Formula; Space group; System; Method; Result
La2Rh4FeP3; P-4m2, no. 115; -; AM05; theoretical band gap 0.00 eV
Y4AuAsSe2; P2/m, no. 10; [010] axis strained uniaxially by -1.6%; r2SCAN meta-GGA; "unit-cell parameter a 7.164 Å; unit-cell edge length b 3.991 Å; c-axis lattice parameter 7.245 Å; theoretical density 6.629 g/cm³; nearest-neighbor distance averaged over all atoms 2.890 Å; shortest bond length from Au to its first coordination sphere 2.890 Å"